First-principles data

GGA-PBEsol gives rock-salt MgSe [Fm-3m] (-1.5% uniaxial strain along [110]) a ν (Hill average) of 0.225, a longitudinal sound speed in the polycrystalline material of 5.467 km s⁻¹, an aggregate shear-wave velocity V_S of 3.258 km s⁻¹ and a Debye temperature Θ_D from the average sound velocity of 395.1 K.